hexagonal lanthanum(III) oxide in P$\bar{3}$m1, no. 164, Al–O defect pair ($\mathrm{Al_{La}}$–$\mathrm{O_{i}}$), charge -2, atom: Al with 4 O at 1.77 to 1.82 Å, part of the defect / HSE06 ΔSCF on r2SCAN geometries (remark: such values missed their lab check, which had only other elements) / Al 2p XPS chemical shift vs. Al on the La site (q = 0) -0.25 eV